Calculated properties

Calculations on ScCrNbO6 (P-31c, No. 163) with r2SCAN+U yield a mean Bader basin volume (Sc) of 8.7 Å³, a mean Bader basin volume (Cr) of 6.7 Å³, a mean Bader basin volume (Nb) of 8.8 Å³ and a mean Bader basin volume (O) of 12.6 Å³.

With r2SCAN+rVV10, we obtain for defect chalcopyrite CdIn2Se4 (I-4, No. 82) a mean Bader basin volume (Cd) of 21.9 Å³, a mean Bader basin volume (In) of 21.0 Å³ and a mean Bader basin volume (Se) of 34.0 Å³.

With r2SCAN, we obtain for MgAg12Zn6 (R-3, No. 148) a mean Bader basin volume (Mg) of 6.0 Å³, a mean Bader basin volume (Ag) of 18.3 Å³ and a mean Bader basin volume (Zn) of 13.9 Å³.

Calculations on Li2PbThSe4 (P2/m) with r2SCAN+rVV10 yield a mean Bader basin volume (Li) of 4.2 Å³, a mean Bader basin volume (Pb) of 24.5 Å³, a mean Bader basin volume (Th) of 22.0 Å³ and a mean Bader basin volume (Se) of 36.4 Å³.

Calculations on K3AuCl6 (P21/c) with r2SCAN+rVV10 yield a mean Bader basin volume (K) of 21.3 Å³, a mean Bader basin volume (Au) of 18.8 Å³ and a mean Bader basin volume (Cl) of 32.3 Å³.

Calculations on NbVZn4 (F-43m, No. 216) with r2SCAN yield a mean Bader basin volume (Nb) of 17.0 Å³, a mean Bader basin volume (V) of 13.0 Å³ and a mean Bader basin volume (Zn) of 13.9 Å³.

Calculations on C40H34N4 (P-1) with r2SCAN+rVV10 yield a mean Bader basin volume (C) of 10.5 Å³, a mean Bader basin volume (H) of 6.3 Å³ and a mean Bader basin volume (N) of 14.2 Å³.

With r2SCAN, we obtain for RbAlF4 (I4/mcm, No. 140) a mean Bader basin volume (Rb) of 24.9 Å³, a mean Bader basin volume (Al) of 3.0 Å³ and a mean Bader basin volume (F) of 14.4 Å³.

Calculations on Co3Rh (Pmm2, No. 25) with r2SCAN yield a mean Bader basin volume (Co) of 10.8 Å³ and a mean Bader basin volume (Rh) of 14.8 Å³.

Calculations on VFeIr6 (P4/mmm) with r2SCAN yield a mean Bader basin volume (V) of 8.3 Å³, a mean Bader basin volume (Fe) of 9.2 Å³ and a mean Bader basin volume (Ir) of 15.5 Å³.

Calculations on BaYPdS3 (Cmcm) with r2SCAN yield a mean Bader basin volume (Ba) of 25.8 Å³, a mean Bader basin volume (Y) of 14.2 Å³, a mean Bader basin volume (Pd) of 19.0 Å³ and a mean Bader basin volume (S) of 27.4 Å³.

Calculations on Zr2Ni9Sn (P4/mmm, No. 123) with r2SCAN yield a mean Bader basin volume (Zr) of 12.0 Å³, a mean Bader basin volume (Ni) of 12.6 Å³ and a mean Bader basin volume (Sn) of 14.9 Å³.